Calculated properties

r2SCAN, quasi-harmonic to first order gives Ta$_4$BeSi$_3$As$_4$ [P$\bar{4}$2m] a c-axis CTE at 300 K (r2SCAN) of 6.7 ppm/K.

HSE06 predicts that Rb$_2$NaLiYb$_4$I$_{12}$ [C2/m] has a theoretical band gap of 3.29 eV.

r2SCAN+rVV10 gives Ca$_3$PbSe$_4$ [I4/mmm] a density ρ of 5.00 g cm⁻³, an energy above the lowest-energy combination of other phases of 14 meV/atom and a cohesive energy (E$_{coh}$) of 4.48 eV/atom.

r2SCAN predicts that η-W$_6$Fe$_6$C has a magnetization M of 1.08 μB/atom.